Computed values

1. SiF(a) + H(a) → HF(a) + Si(a) on Rh(100): rev-vdW-DF2 (remark: not checked against measurements) reaction energy with each species adsorbed separately 1.88 eV
2. the reaction N2H4* → 2 NH2* on Ir(111) precovered with 1.2 (EtCp) per nm², 1.61 nm² cell: r²SCAN+rVV10//rev-vdW-DF2 (remark: not checked against measurements) reaction energy with each species adsorbed separately -1.20 eV